First-principles data

Crystal, System, Theory, Remark, Ru-H bond distance [Å], Minimum bond distance r_min(Ru–Ru) [Å], Largest bond length d(Ru–Ru) [Å], Length of the Ru-Si bond to the adsorbed species [Å]
"Ru(0001), with a quarter layer of O in hcp hollows (2×2)", "surface Ru atom (bonded to H and 9 Ru, and to Si of the adsorbate; 1.2 Å below the adsorbate-free surface's top heavy atom) beside intact adsorbed SiH2, coverage 0.99 per nm²", r2SCAN+rVV10, a bond of the surface opens, 1.71, 2.60, 2.72, 2.51